Calculated properties

crystal & system & functional & remark & ⁷¹Ga NMR quadrupolar coupling parameter C_Q [MHz] & electric-field-gradient (EFG) asymmetry η \\
\hline
glassy InGaZnO$_4$ & Ga atom (bonded to 5 O; 3.14 Å from the defect) at an O vacancy holding two H (charge 0; as two H on metals; the missing O was bonded to 1 Ga and 2 Zn; nearest metals Zn at 1.5 Å, Zn at 2.7 Å, Zn at 2.8 Å, Zn at 3.5 Å and Ga at 3.5 Å) & r2SCAN & such values missed their lab check; a learned potential made the glass; the structure isn't a minimum in HSE06; includes a lasting rearrangement of the glass & -13.4 & 0.63 \\